Calculated properties

r²SCAN gives CrCuTa2 (Fm-3m, No. 225) a cell volume per atom of 14.8 Å3/atom.
LDA gives Pt6VW (P-6m2, No. 187) a calculated bandgap of 0.00 eV.
GFN1-xTB (tight binding) predicts that Ti4O5 (I4/m) (remark: without LO-TO splitting) has an ω_max(Γ) of 388 cm^-1.
MACE-MPA-0 (machine-learned potential) gives La2MgO6Si (R-3, No. 148) a polycrystalline shear modulus in the Voigt-Reuss-Hill approximation of 87.88 GPa, a Young's modulus E in the Hill approximation of 224.9 GPa, an elastic tensor component C11 of 283.2 GPa, an elastic tensor component C12 of 124.4 GPa, an elastic tensor component C13 of 96.73 GPa and an elastic tensor component C33 of 328.1 GPa.
r²SCAN gives BrCl2K (R-3m, No. 166) a bulk modulus B0 of 15 GPa.
HSE predicts that Ga2S2Te2Zn (C2, No. 5) has a softest optical mode frequency at q = 0 (negative if unstable) of 68.16 cm^-1.
GGA-PBEsol gives Bi3Ge2Mg2P (C2, No. 5) (+4.5% [001]/[010] shear strain) a strain energy per atom of 0.580 meV per atom and a shear stress of 0.368 GPa.
r2SCAN+SOC predicts that Pb2Sn2SSe3 (Pmm2) (-1.5% uniaxial strain along [010]) has a strain energy per atom of 2.497 meV per atom and a stress along the uniaxial loading direction (positive for tension) of -1.984 GPa.
DD-RSH-CAM gives In5Ga2P5As2 (R3m) (at 2 GPa) a calculated bandgap of 1.03 eV.
LDA predicts that NaICl2 (C2/c) (remark: doubtful: it includes the strain energy of another functional's geometry) has an E_form of -1.21 eV/atom.
HSE gives LaGa2Ge2 (P-3m1) a cell volume per atom of 22.8 Å3/atom.
vdW-DF-C09 predicts that Ag2LaLi4 (I4/mmm, No. 139) has a cell volume per atom of 18.5 Å3/atom.
rSCAN gives AsCaSY (R3m, No. 160) a calculated bandgap of 0.69 eV.
LDA gives BiIn2N6Sc3 (P3m1, No. 156) a cell volume per atom of 12.2 Å3/atom.
r2SCAN+rVV10 gives Au2S3Si (Cc, No. 9) an E_form of -0.34 eV/atom.
r²SCAN predicts that Ti4Ru3In (P4/mmm) has a cell volume per atom of 15.4 Å3/atom.